Calculated properties

With r2SCAN+rVV10, we obtain for Ag2ZnTeI2 [Pmn21] an electron density-of-states effective mass of 0.16 m0, an electron effective mass in the lightest direction of 0.17 m0, a maximum directional electron effective mass of 0.17 m0, an interband spacing to the next-higher band at the electron band edge of 1.14 eV, a hole DOS mass of 1.16 m0 and a hole effective mass in the lightest direction of 0.41 m0.
Calculations on CrTlS2 [R3m] with r2SCAN meta-GGA yield an electron density-of-states effective mass of 1.06 m0, an electron effective mass in the lightest direction of 0.47 m0, a maximum directional electron effective mass of 0.59 m0, an interband spacing to the next-higher band at the electron band edge of 1.74 eV, a hole DOS mass of 0.60 m0 and a hole effective mass in the lightest direction of 0.28 m0.
Calculations on rock salt BaSe [Fm-3m] with r2SCAN+rVV10 yield an electron density-of-states effective mass of 1.03 m0, an electron effective mass in the lightest direction of 0.42 m0, a maximum directional electron effective mass of 0.42 m0, an interband spacing to the next-higher band at the electron band edge of 3.77 eV, a hole DOS mass of 2.26 m0 and a hole effective mass in the lightest direction of 0.78 m0.
With r2SCAN+rVV10, we obtain for In2BaBr4 [Pmmn] an electron density-of-states effective mass of 0.73 m0, an electron effective mass in the lightest direction of 0.33 m0, a maximum directional electron effective mass of 2.68 m0, an interband spacing to the next-higher band at the electron band edge of 0.29 eV, a hole DOS mass of 0.39 m0 and a hole effective mass in the lightest direction of 0.15 m0.
With r2SCAN+D4, we obtain for AgHF2 [P4/mmm] an electron density-of-states effective mass of 0.52 m0, a minimum energy separation to the next conduction band for states near the CBM of 5.00 eV, an electron effective mass in the lightest direction of 0.50 m0, a maximum directional electron effective mass of 0.54 m0, an interband spacing to the next-higher band at the electron band edge of 5.00 eV and a hole DOS mass of 6.57 m0.
Calculations on SnRa3SeS3 [R3m] with r2SCAN+rVV10 yield an electron density-of-states effective mass of 0.87 m0, an electron effective mass in the lightest direction of 0.51 m0, a maximum directional electron effective mass of 0.74 m0, an interband spacing to the next-higher band at the electron band edge of 0.46 eV, a hole DOS mass of 0.54 m0 and a hole effective mass in the lightest direction of 0.49 m0.
Calculations on RbICl2 [R-3m] with r2SCAN+rVV10 yield an electron density-of-states effective mass of 2.15 m0, an electron effective mass in the lightest direction of 0.57 m0, a maximum directional electron effective mass of 2.54 m0, an interband spacing to the next-higher band at the electron band edge of 3.68 eV, a hole DOS mass of 3.49 m0 and a hole effective mass in the lightest direction of 0.83 m0.
With r2SCAN+rVV10, we obtain for Sn2Rb2O3 [Pm-3m] an electron density-of-states effective mass of 1.93 m0, an electron effective mass in the lightest direction of 0.64 m0, a maximum directional electron effective mass of 0.64 m0, an interband spacing to the next-higher band at the electron band edge of 0.86 eV, a hole DOS mass of 0.52 m0 and a hole effective mass in the lightest direction of 0.56 m0.